RPBE//rev-vdW-DF2 run on RuH(PF3)3 on Al/Ru-terminated RuAl(110) (remark: the same calculation in rev-vdW-DF2 missed its lab check; some starts fell apart, so it may be short-lived) finished: ΔEf [Ru(s), HF(g), PH3(g), H2(g) reference] = -5.07 eV
rev-vdW-DF2 run on SiH3SiH2SiH2 adsorbed on Cl-precovered (9.0 nm⁻²) Si-terminated CoSi2(111), 1.12 nm² cell (remark: this method missed its lab check on clean surfaces; the surface itself rearranges; the layer rearranges into a higher form than its reference, and a lower one may exist; may include a further rebuilding of the surface) finished: ΔE_form (ref. SiH4(g) and H2(g)) = 0.42 eV